Calculated properties

Task: estimate the vdW-DF result for Cu4Cd2HfSnS8 (Amm2).
Answer: conduction-band effective mass 0.20 m_0

Q: What does HSE06 give for Pd2TiO6 (P-31m)?
A: The a-axis lattice constant is 4.990 Å, the cell length c is 4.255 Å, the density is 6.455 g/cc, the average distance from each atom to its closest neighbor is 1.971 Å and the average distance from Ti to its 6 nearest neighbors is 1.976 Å.